{"compound": "otherwise clean Si(001)-2×1", "system": "band of the Si-Si stretch of SiH2 bonded to two Si (mixed with the motion of the slab's own bonds; the lower in wavenumber of 2 such; one mode per cell) at the reacting site before the step SiH2* → Si* + H2(g) (bridging the two atoms of one dimer (Si and Si)), 2.4 nm² cell", "method": "PBEsol", "remark": "not checked against measurements; less sure, as it couples to atoms that were held; rough, from few k-points", "total in-plane IR intensity per cell (both components added) [km/mol]": 3.6}